At the r²SCAN+U level, rhombohedral RbNi2O4 (rubidium nickel oxide) (space group R-3m, no. 166) shows a ΔH_f of -1.10 eV per atom.

According to r2SCAN, hexagonal CuTa3S6 (copper tantalum sulfide) (space group P6_322, no. 182) has a cell volume per atom of 17.8 Å^3/atom.

At the r2SCAN level, tetragonal La3Ru2N6 (lanthanum ruthenium nitride) (space group I4/mmm, no. 139) shows a cell volume per atom of 13.9 Å^3/atom.

At the r²SCAN+U level, triclinic Li4Fe5(PO4)6 (space group P-1, no. 2) shows a volume expansion on Li insertion, relative to the empty host of 4.0 %, an average open-circuit voltage (OCV) for full lithium removal of 4.93 V, an avg. E_bind of Li in the lattice of 4.93 eV per atom, an energy above competing phases after complete Li removal of 102 meV/atom and an energy above the convex hull with all lithium removed of 102 meV/atom.

According to HSE06, trigonal NbNS (space group P3m1, no. 156) has a calculated direct band gap of 1.48 eV.

At the r²SCAN+D4 level, monoclinic Ag5BiSe4 (silver bismuth selenide) (space group P2/m, no. 10) shows a crystal density of 7.88 g/cm^3 and a decomposition energy ΔE_d (compound minus competing phases) of 47 meV/atom.

According to r2SCAN, cubic Mg-Mn-Zn compound MgMnZn2 (space group Fm-3m, no. 225) has a crystal density of 5.67 g/cm^3, a cohesive energy (E_coh) of 2.06 eV per atom and a density of states at the Fermi energy of 0.336 per eV per atom.

According to r²SCAN+rVV10, AgGaP2S6 (space group P-31c) has a crystal density of 3.50 g/cm^3, a decomposition energy ΔE_d (compound minus competing phases) of 10 meV/atom and a cohesive energy (E_coh) of 3.57 eV per atom.